Computed values

With transition-state theory on rev-vdW-DF2//r2SCAN+rVV10 (no better than guessing on published processes), we obtain for the initial uptake of HfCl4 after the inhibitor trichloro(propyl)silane (100 Pa; a layer with a one-molecule gap in each cell wherever it stays) on bare W(110) versus amorphous Si3N4 with 4.3 NH2 and 4.3 NH per nm² (precursor at 10 Pa) (remark: this method missed its lab check on sticking probabilities; first steps on ideal surfaces, not a film's selectivity; one patch of a glass that a learned potential made; the slab has a lower form; this approach missed its lab check on selectivity; uptake on W(110) is rough) a log10 of the uptake rate ratio of W(110) to Si3N4 at 150 °C of 19.4 and a log10 of the uptake rate ratio of W(110) to Si3N4 at 250 °C of 16.8.